Computed values

DFT-HSE06 run on 4H-carborundum (P6₃mc), Mn at an interstitial site (Mnᵢ) finished: nearest-neighbour Mn–C distance, charge state +2 = 1.99 Å, nearest-neighbour Mn–Si distance, charge state +1 = 2.10 Å, nearest-neighbour Mn–C distance, charge state 0 = 1.93 Å, nearest-neighbour Mn–C distance, charge state -1 = 1.88 Å